We ran r²SCAN+rVV10 on a freestanding (001)-oriented tetragonal HfO2 (P42/nmc) thin film with a thickness of 2 cation layers (Miller indices referred to a 3.6 × 3.6 × 5.2 Å cell, 2 H2O adsorbed per 25 Å² surface cell on each side) (remark: not checked against measurements; it may have no barrier to the lower form; sensitive to the arrangement of H; only metastable) and found that its change from the bulk in the spacing between cation layers 1 and 2 (counted from the face with the higher vacuum level) is -1.5 %. We ran r²SCAN+rVV10 on a freestanding Hf0.5Zr0.5O2 membrane with (011) faces and 8 cation layers, derived from the polar oIII polymorph (Pca2_1) (c is the polar axis, cation planes alternate between Hf and Zr, top and bottom surfaces each carry 3 excess O as peroxide per cell (37 Å²)) (remark: not checked against measurements) and found that its change from the bulk in the spacing between cation layers 1 and 2 (counted from the polarization's positive face) is -11.9 %, its change from the bulk in the spacing between cation layers 2 and 3 (counted from the polarization's positive face) is 8.4 %, its change from the bulk in the spacing between cation layers 3 and 4 (counted from the polarization's positive face) is -4.0 %, its change from the bulk in the spacing between cation layers 4 and 5 (counted from the polarization's positive face) is 4.0 %, its change from the bulk in the spacing between cation layers 5 and 6 (counted from the polarization's positive face) is -2.0 % and its change from the bulk in the spacing between cation layers 6 and 7 (counted from the polarization's positive face) is 8.3 %. We ran r²SCAN+rVV10 on the 6-cation-layer free-standing (100) slab of α-PbO2-structured TiO2 (Pbcn) (Miller indices referred to a 4.5 × 5.5 × 4.9 Å cell, 1 H2O adsorbed per 27 Å² surface cell on each side) (remark: not checked against measurements) and found that its change from the bulk in the spacing between cation layers 1 and 2 (counted from the surface, mean of both faces) is -0.1 %, its change from the bulk in the spacing between cation layers 2 and 3 (counted from the surface, mean of both faces) is -0.3 % and its change from the bulk in the spacing between cation layers 3 and 4 (counted from the surface, mean of both faces) is -0.1 %.